First-principles data

monoclinic InAl₂P₂Sb (space group No. 8) was studied in DFT-LDA, where its calculated widest gap near the Fermi level equals 1.011 eV and its calculated gap between filled and empty levels equals 1.011 eV.